Simulation summary

- ordered Cd0.375Zn0.625S (P3m1), Cl dopant on a S site (ClS) (site 4 of 8), 4.17% Cl: DFT (r2SCAN) (remark: doubtful: the moment doesn't fit the electron count, so bands are partly filled on this k-mesh) calculated largest energy gap near the Fermi level 1.182 eV, calculated highest occupied to lowest unoccupied eigenvalue gap 0.000 eV